{"formula": "a-HfO₂ with a surface OH coverage of 6.7 per nm²", "case": "inhibitor layer of p-toluidine (bound by toluidine + OH* → C7H8N* + H2O), simulation cell cross-section 1.19 nm²", "xc": "ωB97M-V//r²SCAN+rVV10", "remark": "r2SCAN+rVV10 missed its lab check on layers' densities and losses; one patch of a glass that a learned potential made", "incremental reaction energy per molecule from 0 to 0.8 molecules per nm² [eV]": 0.17}
{"formula": "amorphous SiO2 with 4.1 OH per nm²", "case": "reaction O-H* + Ru(EtCp)2 → O-Ru(EtCp)* + EtCpH (Ru(EtCp)2 = bis(ethylcyclopentadienyl)ruthenium) at a full inhibitor layer of acetic acid (bound by AcOH + OH* → C2H3O2* + H2O; 3.4 per nm²), less one molecule per cell,, 1.45 nm² cell, gas at 10 Pa", "xc": "transition-state theory on rev-vdW-DF2//r²SCAN+rVV10", "remark": "not checked against measurements; one patch of a glass that a learned potential made; the slab has a lower form; with estimated vibrations", "log10 of the site-normalized net reaction rate in s⁻¹ at 150 °C, with competing channels neglected": -18.9}
{"formula": "pristine TiN(100)", "case": "tricarbonyl(cycloheptatriene)molybdenum adsorbed on a full inhibitor layer of trimethoxy(propyl)silane (bound by Si(nPr)(OMe)3 → SiC5H13O2* + CH3O*; 1.7 per nm²), less one molecule per cell,, simulation cell cross-section 1.78 nm²", "xc": "r²SCAN+rVV10", "closest O···Ti contact, O of the molecule to Ti of the surface [Å]": 2.18, "z(Mo, precursor) − z(top heavy atom, undisturbed layer) [Å]": -0.8, "total Bader charge of the adsorbed molecule [e]": -1.50}
{"formula": "clean (110) facet of W", "case": "reaction Hf(MeCp)2Me2 → C14H19Hf* + H* (by C-H scission; Hf(MeCp)2Me2 = dimethylbis(methylcyclopentadienyl)hafnium) at a full inhibitor layer of acetic acid (bound by AcOH → C2H3O2* + ½ H2; 7.4 per nm²), less one molecule per cell,, simulation cell cross-section 1.48 nm²", "xc": "r²SCAN+rVV10", "Bader charge on the reacting W atom in the transition state [e]": 0.15, "Bader charge on the reacting C atom in the transition state [e]": -0.07, "Bader charge on the reacting H atom in the transition state [e]": -0.19}
{"formula": "clean (0001) facet of Ru", "case": "reaction [C4H11O3Si]H* + Ru(EtCp)2 → [C4H11O3Si]Ru(EtCp)* + EtCpH (Ru(EtCp)2 = bis(ethylcyclopentadienyl)ruthenium) at a full inhibitor layer of butyltrihydroxysilane (bound by Si(nBu)(OH)3 → SiC4H11O3* + ½ H2; 5.1 per nm²), A = 1.57 nm², P = 10 Pa", "xc": "transition-state theory on optB88-vdW//r²SCAN+rVV10", "remark": "not checked against measurements; from a constrained structure, not a true saddle; the final products' energy is unknown; with estimated vibrations", "log10 of the site-normalized net reaction rate in s⁻¹ at 150 °C, with competing channels neglected": -49.2, "log10 of the site-normalized net reaction rate in s⁻¹ at 250 °C, with competing channels neglected": -40.1, "log10 of the site-normalized net reaction rate in s⁻¹ at 350 °C, with competing channels neglected": -33.9}
{"formula": "clean (111) facet of Cu", "case": "reaction [C6H6N]* + NiCp2 → C5H5* + [C6H6N]Ni(C5H5) (NiCp2 = bis(cyclopentadienyl)nickel) at a full inhibitor layer of aniline (bound by aniline → C6H6N* + ½ H2; 5.4 per nm²), A = 1.48 nm², P = 10 Pa", "xc": "transition-state theory on rev-vdW-DF2//r²SCAN+rVV10", "remark": "not checked against measurements; a surface atom is drawn up, over an unknown barrier; from a constrained structure, not a true saddle; the final products' energy is unknown; with estimated vibrations", "log10 of the site-normalized net reaction rate in s⁻¹ at 150 °C, with competing channels neglected": -29.9, "log10 of the site-normalized net reaction rate in s⁻¹ at 250 °C, with competing channels neglected": -24.1, "log10 of the site-normalized net reaction rate in s⁻¹ at 350 °C, with competing channels neglected": -20.1}